First-principles data

Formula  Space group  Theory  Result
Sr6ScCr(BO3)6  #148  r2SCAN+U  3d orbital population per Sc atom (occupied states) 1.1; occupied Sc 3d band center relative to the valence band maximum -3.50 eV; 3d orbital population per Cr atom (occupied states) 4.1; occupied Cr 3d band center relative to the valence band maximum -1.96 eV; 2p orbital population per B atom (occupied states) 1.0; occupied B 2p band center relative to the valence band maximum -4.65 eV
CaSc3  #187  DFT-r2SCAN  3d orbital population per Sc atom (occupied states) 1.9; Sc 3d-band center vs. EF (occupied states) -0.70 eV
Cu2(NO3)4·5H2O  #15  r2SCAN+U+rVV10  2p orbital population per O atom (occupied states) 4.6; occupied O 2p band center relative to the valence band maximum -3.76 eV
ScMg6Ag  P4/mmm  DFT-r2SCAN  3d orbital population per Sc atom (occupied states) 2.3; Sc 3d-band center vs. EF (occupied states) -0.96 eV; 4d orbital population per Ag atom (occupied states) 9.9; Ag 4d-band center vs. EF (occupied states) -5.24 eV
NaAgCuF6  #102  r2SCAN+U  4d orbital population per Ag atom (occupied states) 9.2; occupied Ag 4d band center relative to the valence band maximum -2.59 eV; 3d orbital population per Cu atom (occupied states) 8.7; occupied Cu 3d band center relative to the valence band maximum -5.43 eV; 2p orbital population per F atom (occupied states) 5.7; occupied F 2p band center relative to the valence band maximum -3.03 eV
Sr2Ca2Mn3TiO12  #6  r2SCAN+U  3d orbital population per Mn atom (occupied states) 4.8; occupied Mn 3d band center relative to the valence band maximum -4.09 eV; 3d orbital population per Ti atom (occupied states) 2.0; occupied Ti 3d band center relative to the valence band maximum -3.32 eV; 2p orbital population per O atom (occupied states) 5.1; occupied O 2p band center relative to the valence band maximum -2.32 eV
YPd2Au  P4/mmm  DFT-r2SCAN  4d orbital population per Y atom (occupied states) 2.0; Y 4d-band center vs. EF (occupied states) -3.89 eV; 4d orbital population per Pd atom (occupied states) 9.3; Pd 4d-band center vs. EF (occupied states) -3.57 eV; 5d orbital population per Au atom (occupied states) 9.6; Au 5d-band center vs. EF (occupied states) -5.49 eV
BiRhSbO6  P-31c  DFT-r2SCAN  6s orbital population per Bi atom (occupied states) 1.8; Bi 6s-band center vs. EF (occupied states) -8.79 eV; 6p orbital population per Bi atom (occupied states) 1.2; Bi 6p-band center vs. EF (occupied states) -4.76 eV; 4d orbital population per Rh atom (occupied states) 7.0; Rh 4d-band center vs. EF (occupied states) -3.08 eV
Fe2Ni  #164  DFT-r2SCAN  3d orbital population per Fe atom (occupied states) 6.7; Fe 3d-band center vs. EF (occupied states) -2.90 eV; 3d orbital population per Ni atom (occupied states) 8.8; Ni 3d-band center vs. EF (occupied states) -2.37 eV
UPdGa5  #123  DFT-r2SCAN  4s orbital population per Ga atom (occupied states) 1.0; Ga 4s-band center vs. EF (occupied states) -6.41 eV; 4p orbital population per Ga atom (occupied states) 1.8; Ga 4p-band center vs. EF (occupied states) -3.45 eV
Ba2Pt2InSn3  #8  DFT-r2SCAN  5p orbital population per Ba atom (occupied states) 6.0; Ba 5p-band center vs. EF (occupied states) -14.01 eV; 5d orbital population per Pt atom (occupied states) 9.1; Pt 5d-band center vs. EF (occupied states) -3.39 eV; 5s orbital population per In atom (occupied states) 1.4; In 5s-band center vs. EF (occupied states) -5.30 eV
AgBiNiF6  P-31c  r2SCAN+U  4d orbital population per Ag atom (occupied states) 10; occupied Ag 4d band center relative to the valence band maximum -0.61 eV; 6s orbital population per Bi atom (occupied states) 1.9; occupied Bi 6s band center relative to the valence band maximum -8.49 eV; 6p orbital population per Bi atom (occupied states) 0.9; occupied Bi 6p band center relative to the valence band maximum -5.21 eV
Ag3SBr  #63  DFT-r2SCAN  4d orbital population per Ag atom (occupied states) 9.9; occupied Ag 4d band center relative to the valence band maximum -3.23 eV; 3p orbital population per S atom (occupied states) 5.0; occupied S 3p band center relative to the valence band maximum -3.41 eV; 4p orbital population per Br atom (occupied states) 5.6; occupied Br 4p band center relative to the valence band maximum -2.88 eV
CaOsO3  #62  DFT-r2SCAN  5d orbital population per Os atom (occupied states) 5.7; Os 5d-band center vs. EF (occupied states) -4.02 eV; 2p orbital population per O atom (occupied states) 5.1; O 2p-band center vs. EF (occupied states) -5.19 eV
La10Sn3As3  #189  DFT-r2SCAN  5p orbital population per Sn atom (occupied states) 2.9; Sn 5p-band center vs. EF (occupied states) -1.69 eV; 4s orbital population per As atom (occupied states) 1.5; As 4s-band center vs. EF (occupied states) -10.57 eV; 4p orbital population per As atom (occupied states) 3.7; As 4p-band center vs. EF (occupied states) -2.70 eV
Ca2PtInO6  #14  DFT-r2SCAN  2p orbital population per O atom (occupied states) 5.0; O 2p-band center vs. EF (occupied states) -2.62 eV
Hf3Rh2PdGaAl2  Amm2  DFT-r2SCAN  4s orbital population per Ga atom (occupied states) 1.1; Ga 4s-band center vs. EF (occupied states) -7.00 eV; 4p orbital population per Ga atom (occupied states) 2.4; Ga 4p-band center vs. EF (occupied states) -2.99 eV; 3p orbital population per Al atom (occupied states) 2.3; Al 3p-band center vs. EF (occupied states) -3.01 eV
La3Pd2Ga2  #57  DFT-r2SCAN  4s orbital population per Ga atom (occupied states) 1.2; Ga 4s-band center vs. EF (occupied states) -6.23 eV; 4p orbital population per Ga atom (occupied states) 2.2; Ga 4p-band center vs. EF (occupied states) -1.72 eV
Sc7InS5  #63  DFT-r2SCAN  3d orbital population per Sc atom (occupied states) 2.0; Sc 3d-band center vs. EF (occupied states) -2.85 eV; 5s orbital population per In atom (occupied states) 1.3; In 5s-band center vs. EF (occupied states) -5.81 eV; 5p orbital population per In atom (occupied states) 2.8; In 5p-band center vs. EF (occupied states) -1.82 eV
C14H12N2O6  #14  r2SCAN+rVV10  2p orbital population per C atom (occupied states) 2.8; occupied C 2p band center relative to the valence band maximum -4.80 eV; 1s orbital population per H atom (occupied states) 0.7; occupied H 1s band center relative to the valence band maximum -5.57 eV; 2p orbital population per O atom (occupied states) 4.3; occupied O 2p band center relative to the valence band maximum -3.64 eV
MgTa2Ru5B2  P4/mbm  DFT-r2SCAN  5d orbital population per Ta atom (occupied states) 3.7; Ta 5d-band center vs. EF (occupied states) -2.84 eV; 4d orbital population per Ru atom (occupied states) 7.4; Ru 4d-band center vs. EF (occupied states) -2.71 eV; 2p orbital population per B atom (occupied states) 2.5; B 2p-band center vs. EF (occupied states) -4.41 eV
C18H8N5S2  #11  r2SCAN+rVV10  3p orbital population per S atom (occupied states) 3.2; S 3p-band center vs. EF (occupied states) -5.60 eV
BaZn2Ga  #166  DFT-r2SCAN  4p orbital population per Ga atom (occupied states) 3.6; Ga 4p-band center vs. EF (occupied states) -2.61 eV
Ba4Pd3Cu  #25  DFT-r2SCAN  5p orbital population per Ba atom (occupied states) 6.0; Ba 5p-band center vs. EF (occupied states) -14.12 eV; 4d orbital population per Pd atom (occupied states) 9.7; Pd 4d-band center vs. EF (occupied states) -2.68 eV; 3d orbital population per Cu atom (occupied states) 9.9; Cu 3d-band center vs. EF (occupied states) -2.81 eV